## AgSe3Sn2(010) (space group Immm), d_slab = 11.4 Å
r2SCAN results
surface energy per unit area: 0.20 J/m2

## Al2MoN4W(11-20) (space group P3m1), d_slab = 7.5 Å
r2SCAN+SOC results
remark: doubtful: it includes the strain energy of another functional's geometry
surface energy per unit area: 1.75 J/m2

## GeSc2Se(10-10) (space group R-3m), d_slab = 4.4 Å
PET-OMat-S (machine-learned potential) results
surface energy per unit area: 0.98 J/m2

## C2Ga2Nb3V(11-20) (space group P3m1), d_slab = 4.6 Å
r2SCAN+D3(BJ) results
remark: doubtful: it includes the strain energy of another functional's geometry
surface energy per unit area: 2.78 J/m2